Calculated properties

DFT-r2SCAN predicts that orthorhombic gallium arsenate in C2221 has a net magnetic moment of 0.00 μB/atom. DFT-r2SCAN gives hexagonal molybdenum mononitride in P63/mmc a net magnetic moment of 0.00 μB/atom. DFT-r2SCAN gives triclinic AuSbI3Br in P1 a net magnetic moment of 0.00 μB/atom. rev-vdW-DF2 predicts that monoclinic CNOF5 in Pm has a net magnetic moment of 0.00 μB/atom. DFT-r2SCAN predicts that triclinic NbOCl3·H2O in P1 has a net magnetic moment of 0.00 μB/atom. DFT-r2SCAN gives tetragonal CaGeH in P4/nmm a net magnetic moment of 0.00 μB/atom. DFT-r2SCAN gives rhombohedral PtPdLi2 in R3m a net magnetic moment of 0.00 μB/atom. r²SCAN+rVV10 gives monoclinic Tl2I3Br in P21/m a net magnetic moment of 0.00 μB/atom. DFT-PBEsol predicts that cubic germanium nitride in I-43d has a net magnetic moment of 0.00 μB/atom. DFT-r2SCAN gives tetragonal TiYGe in P4/nmm a net magnetic moment of 0.16 μB/atom. DFT-r2SCAN predicts that cubic BiTlCa in F-43m has a net magnetic moment of 0.00 μB/atom. DFT-r2SCAN predicts that monoclinic Zn3S3O8 in C2 has a net magnetic moment of 0.00 μB/atom.